Crystal	Symmetry	experiment	Functional	Result
Rb3Ir4Te8	P2/m	-	r²SCAN	density 7.28 g/cm³; energy above competing phases 30 meV/atom; cohesive energy 3.85 eV/atom; states at Fermi level 0.35 per eV per atom
Li3TiAg4	P4/nmm	-	r²SCAN	density 6.28 g/cm³; energy above competing phases 63 meV/atom; cohesive energy 2.69 eV/atom; states at Fermi level 0.33 per eV per atom
TeSeO4	Ima2	TeSeO4 (Cc): density 4.927 g/cm³ (X-ray diffraction)	PBE	density 4.44 g/cm³; energy above competing phases -21 meV/atom; cohesive energy 3.78 eV/atom
Sc2Hf5O13	Cm	-	PBE	density 6.96 g/cm³; cohesive energy 7.48 eV/atom
Ba6Mn2PdTe3O18	Immm	-	r2SCAN+U	density 6.75 g/cm³; energy above competing phases 16 meV/atom
MgZrS2	P63/mmc	-	r²SCAN	density 4.25 g/cm³; energy above competing phases 107 meV/atom; cohesive energy 4.99 eV/atom
TaSiAs	P4/nmm	-	r²SCAN	density 9.77 g/cm³; energy above competing phases -48 meV/atom; cohesive energy 5.71 eV/atom; states at Fermi level 0.243 per eV per atom
MnTcO3	R-3	-	r2SCAN+U+rVV10	density 5.95 g/cm³
Sc7Ti3Ge2Si8	Pm	-	PBE	density 3.96 g/cm³; energy above competing phases 27 meV/atom; cohesive energy 5.22 eV/atom; states at Fermi level 0.51 per eV per atom
ScRe3OsSi2	Amm2	-	r²SCAN	density 13.12 g/cm³; cohesive energy 6.72 eV/atom; states at Fermi level 0.468 per eV per atom
GdC2	I4/mmm	density 6.939 g/cm³ (X-ray)	r²SCAN	density 6.93 g/cm³; cohesive energy 6.73 eV/atom; states at Fermi level 0.26 per eV per atom
Sc2Pb	I4/mmm	-	r²SCAN	density 6.66 g/cm³; energy above competing phases 22 meV/atom; cohesive energy 4.13 eV/atom; states at Fermi level 0.80 per eV per atom